With rSCAN, we obtain for Sr2CrReO6 (Fm-3m) (remark: doubtful: it includes the strain energy of another functional's geometry) an energy of formation of -2.43 eV/atom.
With DFT (LDA), we obtain for VN (P63/mmc) an energy of formation of -1.57 eV/atom. Experiment gives VN (Fm-3m) a formation enthalpy of -217.2 kJ/mol (298 K).
Calculations on Ni4GeSi3 (Pm) with optB88-vdW yield an energy of formation of -0.38 eV/atom.
Calculations on La2FeAlO6 (P4/mmm) with DFT-PBE yield an energy of formation of -2.79 eV/atom.
With AM05, we obtain for 3C-SiC (F-43m) an energy of formation of -0.26 eV/atom. Experimentally, SiC (F-43m) has a formation enthalpy of -65 kJ/mol (β, 298.15 K).
Calculations on MnCo3PtNi3 (P-4m2) with vdW-DF-cx yield an energy of formation of 0.00 eV/atom.
With RPBE, we obtain for Y2TlP3 (P-6m2) (remark: doubtful: it includes the strain energy of another functional's geometry) an energy of formation of -0.70 eV/atom.
Calculations on La5AlO9 (R3) with DFT-PBE yield an energy of formation of -3.34 eV/atom.
With DFT-PBEsol, we obtain for GaAlN2 (P3m1) (P3m1 order with 33% unlike pairs) an energy of formation of -1.05 eV/atom.
With PET-OMat-S (machine-learned potential), we obtain for IrNi2 (I4/mcm) an energy of formation of 0.37 eV/atom.
With DFT (r2SCAN), we obtain for Co2RuPtSi8 (Pmm2) an energy of formation of -0.39 eV/atom.
Calculations on TiCrSe3 (R3c) with DFT-PBE yield an energy of formation of -0.78 eV/atom.
Calculations on AuMnSb (I-4m2) with PET-OMat-S (machine-learned potential) yield an energy of formation of 0.02 eV/atom.
Calculations on ZnO (P42/mnm) with PBE+D3(BJ) yield an energy of formation of -1.41 eV/atom. In the lab, ZnO (wurtzite, P63mc) shows a formation enthalpy of -350.5 kJ/mol (298.15 K).
Calculations on CuS (Fm-3m) with SevenNet-l3i5 (machine-learned potential) yield an energy of formation of -0.06 eV/atom. In experiments on CuS (covellite, P63/mmc), the formation enthalpy is -53.1 kJ/mol (298.15 K).
Calculations on NiFe (C2/m) with PET-OMat-S (machine-learned potential) yield an energy of formation of -0.02 eV/atom.
Calculations on WAs2 (I4/mmm) with DFT (LDA) yield an energy of formation of 0.18 eV/atom.
With SevenNet-l3i5 (machine-learned potential), we obtain for AlBN2 (P-6m2) (remark: doubtful: it includes the strain energy of another functional's geometry) an energy of formation of -0.42 eV/atom.
Calculations on BaSrNb2O6 (P4/mmm) with DFT (LDA) yield an energy of formation of -3.26 eV/atom.
Calculations on GaSc2N3 (I4/mmm) with DFT-PBE yield an energy of formation of -1.22 eV/atom.
With DFT-PBE, we obtain for Ti3PtSi4 (Pm) an energy of formation of -0.59 eV/atom.
With DFT (LDA), we obtain for MgHgSe2 (R3m) an energy of formation of -0.72 eV/atom.
Calculations on SnSiSe4 (P2) with MACE-MPA-0 (machine-learned potential) yield an energy of formation of -0.30 eV/atom.
With DFT (LDA), we obtain for SnGe2Te3 (Cm) (remark: doubtful: it includes the strain energy of another functional's geometry) an energy of formation of -0.10 eV/atom.